DFT results

N dopant at the O site of amorphous Ga-Zn-O with cation ratio Ga:Zn = 1:2, mean across sites by r²SCAN (remark: a learned potential made the glass; not checked against measurements, and a related check on crystals missed) => (+1/−1) charge transition level above the VBM 0.54 eV
wurtzite Al0.67Sc0.33N(0001) thin-film capacitor with its top and bottom Mo(110) electrodes shorted together, 8 cation planes thick, ordered alloy with zigzag chains of the rarer cation, bcc Mo strained to fit the film, single domain, with Y in place of all the outermost cations at its top interface, polarized away from the top interface by PBEsol on r2SCAN+rVV10 geometries (remark: not checked against measurements; carriers spilled into the film in r2SCAN+rVV10, so barriers and fields reflect a pinned band edge, not the interface) => n-type Schottky barrier shift at the top interface with respect to the stoichiometric case -1.27 eV
bare anatase TiO2(101), N atom (in C8H24N4Ta; bonded to 2 C and Ta, and to Ti of the surface; one of 3 alike) of the adsorbed product of the step Ta(NMe2)5 → Ta(NMe2)4* + NMe2*, coverage 0.86 per nm² by r2SCAN on r2SCAN+rVV10 geometries (remark: the product may have lower forms) => Bader effective charge of nitrogen in the ground state -1.24 e, atoms-in-molecules (AIM) charge on N with the core vacancy present and its charge counted -1.19 e, Bader electrons gained by the adsorbate upon core-hole creation (overestimates the charge transfer) 0.31, range (max − min) of N 1s shifts over like atoms in the initial-state approximation 0.14 eV
gallium zinc oxide (amorphous, 2 Ga per 1 Zn), sample 5, generated by quenching, no defect introduced by HSE06 ΔSCF on r2SCAN geometries (remark: such values missed their lab check; a learned potential made the glass) => shift of the average ΔBE (O 1s − Ga 2p) from its value in crystalline β-Ga2O3 -0.07 eV, mean O 1s − Zn 2p core-level binding energy difference minus that of crystalline ZnO -0.08 eV
α-Ga2O3 (R-3c) with Si on 3.12% of the Ga sites (1.3×10²¹ cm⁻³), periodic array of neutral dopants, at the undoped r2SCAN lattice by r²SCAN (remark: not checked against measurements) => mean Δa/a0 (free cell) 0.044 %, eigenstrain along the c axis 0.044 %, eigenstrain perpendicular to the c axis 0.043 %, fractional lattice constant change divided by dopant number density 0.34 Å3, theoretical strain-induced band-gap shift (dopant lattice strain only) -0.015 eV
free-standing α-PbO2-type (Pbcn) SnO2(001) slab with 4 cation layers, bare slab, Miller indices for a 4.7 × 5.7 × 5.2 Å cell by one-shot HSE06 on r2SCAN+rVV10 orbitals and geometries (remark: not checked against measurements; it may have no barrier to the lower form; only metastable; the k-mesh can miss a band edge) => mean IE of the two faces 8.43 eV, electron affinity χ (two-surface average) 6.26 eV
clean Ta(110), surface Ta atom (bonded to 10 Ta, and to N and 2 F of the adsorbate; 0.2 Å above the adsorbate-free surface's top heavy atom) beside reacted NF3 (split into N (on Ta) and 3 × F (on Ta)), 0.81 nm⁻² coverage by r2SCAN ΔSCF on r2SCAN+rVV10 geometries (remark: its lab check passed, but had no case like this; other products may be lower) => Ta 4f7/2 core-level binding energy (CLBE, Fermi-level reference, aligned to one measured peak) 22.77 eV, XPS chemical shift of Ta 4f7/2 from the substrate component 1.21 eV, Ta 4f7/2 CLS in the initial-state approximation, relative to the substrate peak 1.23 eV, ΔBE_final(Ta 4f7/2) vs. substrate peak -0.02 eV
clean p(2×2)-reconstructed Si(100) surface with asymmetric (buckled) dimers after uptake of 1.7 N atoms/nm², 1.18 nm² supercell by RPBE//r2SCAN+rVV10 (remark: a rebuilt layer, which a real surface needn't reach; r2SCAN+rVV10 missed its lab check on level shifts) => E_vac(modified) − E_vac(unmodified), each relative to the potential deep in the slab -0.09 eV
wurtzite GaN, substitutional Ge impurity at the Ga site paired with a substitutional Li impurity at the Ga site (Ge_Ga–Li_Ga), net charge +1, spin quantum number 1, approx. C1 local symmetry by HSE => spin population summed over all Ga atoms -0.04 electrons, spin population summed over all Ge atoms 0.00 electrons, spin population summed over all Li atoms 0.07 electrons, spin population summed over all N atoms 1.97 electrons
wurtzite AlN, substitutional Ni impurity at the Al site (Ni_Al), charge -2, spin 1/2, about Cs symmetry, nucleus: Al with 4 N at 1.82 to 1.93 Å, 3.05 Å from the atom with the most spin by PBEsol on HSE06 geometries (remark: the isotropic part lacks core polarization) => isotropic hyperfine parameter a for ²⁷Al -3.58 MHz, ²⁷Al dipolar hyperfine coupling b (A∥ = a_iso + 2b) 0.68 MHz
InGaZnO4 (P2/m), Ir on Ga's site, Ga and Zn ordered in rows, charge 0, spin 1, about Cs symmetry, nucleus: In with 6 O at 2.15 to 2.23 Å, 3.65 Å from the atom with the most spin, mean of 2 alike by DD-PBE0 on HSE06 geometries => indium-115 quadrupole coupling constant eQV_zz/h 157 MHz, local spin population from Voronoi analysis 0.000 electrons
N-vacancy defect near the interface of pseudomorphically strained Al0.5Ga0.5N on GaN(0001), 3.5 Å into the Al0.5Ga0.5N from interface 1, the Ga face, (0001), of GaN against Al0.5Ga0.5N, at a site bonded to 2 Al + 2 Ga, Fermi level at the VBM of GaN, against N2 molecules by r²SCAN (remark: one site in one model; not checked against measurements) => ΔEf, charge state +3 2.38 eV, ΔEf, charge state +2 2.52 eV, ΔEf, charge state +1 2.54 eV, ΔEf, charge state 0 5.20 eV, ΔEf, charge state -1 8.24 eV
the aqueous oxidation of the Ge-Ge bond of GeH(GeH3)2-GeH3 (a cluster model of germanium) by peracetic acid, 3 further explicit waters, etchant at 1 mol/L, one-step oxidation by ωB97M-V/C-PCM//B3LYP-D4 (remark: this method missed its lab check; probably too high, as this functional overestimates saddles with a long O-O bond) => transition-state Gibbs free energy relative to separated reactants, formation of 2 Ge-O bonds with Ge-Ge and O-O cleavage and H transfer at 25 °C 162.6 kJ/mol
baddeleyite (ZrO2), substitutional Cl impurity at the O site paired with a substitutional Mg impurity at the Zr site (Cl_O–Mg_Zr), charge -2, spin 1/2, on the O site with 3 Zr at a mean 2.09 Å, about C1 symmetry, nucleus: Zr with 7 O at 2.07 to 2.27 Å, 3.18 Å from the atom with the most spin by DD-PBE0 on HSE06 geometries => local spin population from Voronoi analysis 0.177 electrons
the aqueous cleavage of the Si-N bond of Si(OH)3-NH2 (a cluster model of silicon nitride) by HF2⁻, 1 further explicit water, etchant at 1 mol/L, an alternative to the lowest path found, associative path by PBE0-D3(BJ)/SMD//B3LYP-D4 (remark: this method missed its lab check; with so few waters the barrier may be far off; ωB97M-V's Si-N barriers are far below those from measured etch rates) => overall free-energy barrier ΔG‡ (25 °C, largest climb from the reactants or any earlier minimum) 49.3 kJ/mol
magnesium at a Σ3 (112)[1-10] symmetrical tilt grain boundary in face-centered cubic iridium, occupying Ir lattice sites, 1.38 solutes per nm² by r2SCAN + Landauer transport (remark: this method missed its lab check on pure metals' clean boundaries; may not be converged) => impurity-induced excess boundary resistance (resistance × area) 0.112 fΩ m², resistance–area product (RA) 0.687 fΩ m², average probability of electron reflection 57.8 %, specific Landauer conductance (per unit area) 0.8415 ×10¹⁵ S/m²